Calculated properties

Within LDA, Na2AgI3 in P-3m1 (+1.6% biaxial strain in the (0001) plane) is found to have a lowest optical phonon at the zone centre (negative if imaginary) of 44.51 cm⁻¹.